DFT results

Compound	Symmetry	System	Theory	Remark	Calculated band gap [eV]
Au6O7Si2	P2/c, #13	-	optB88-vdW	-	0.00
NbSn2S5Se	P3m1	-1.5% uniaxial strain along [11-20]	HSE06	-	0.00
Cu2Lu3MgRh3	Amm2, #38	+1.6% biaxial strain in the (001) plane, other dimensions held	r²SCAN	-	0.00
VSe	P63/mmc	-	PBEsol	not the ground state	0.00
OTi6	P-31m, #162	-1% uniaxial strain along [0001]	PBEsol+DMFT	-	0.00
Fe2K6O5	Cm, #8	-	SOGGA	-	1.38
VB4	Immm	-	HISS	-	0.00
C5H4N2O3Se2	P-1, #2	at 6 GPa	HSE06+D3	-	2.58
Cs3H3MoO3	R3, #146	+2% uniaxial strain along [1-100]	PBEsol	doubtful: the cells may differ in a second way, such as a distortion that only some of them made, so their differences needn't come from the stated change	2.82
AlGaK4Li2P4	I222, #23	-	HSE06	-	2.46
Co2ErZr	Fm-3m, #225	+3% biaxial strain in the (110) plane	PBEsol	-	0.00
Co4GaRu3	P4/mmm, #123	-	WC	-	0.00
AcBiK2S4	P2/m, #10	-	B3LYP	-	3.10
Cd2CoMn	P4/mmm, #123	-	rVV10	-	0.00
Pb5Si3Ge2	Cm	-	HSE06	-	0.00
HfSi4W2Zr	Pmmm, #47	-	HSE06	-	0.00
ordered TaGa0.75Al0.25	Pmm2, #25	+1% uniaxial strain along [001]	HSE06	-	0.00
mercury(II) cyanamide	P21/c, #14	at 8 GPa	GLLB-SC	-	2.80
BaPdS3	P63/mmc, #194	-	HSE06	-	0.90
Cs2GeI4	I4/mmm, #139	-	HSE06	-	1.24
K2AgAuS2	P-6m2	P-6m2 order with 50% unlike pairs	TASK	-	0.37
Co6Li2CdSi3	Cmmm	on the lattice of Co6Zn2CdSi3	HISS	-	0.00
Br4GeLi2	I4/mmm, #139	-	r²SCAN	-	1.32
La8OPd2S3Se2	C2/m, #12	at 4.5 GPa	r²SCAN	-	0.00